Computed values

r²SCAN+rVV10 predicts that the (11-20) surface of α (corundum, R-3c) Ga2O3 (at a water chemical potential of -1.0 eV relative to the isolated molecule at 0 K, lowest termination found) (remark: not checked against measurements) has a surface concentration of water of 10.3 H2O per nm².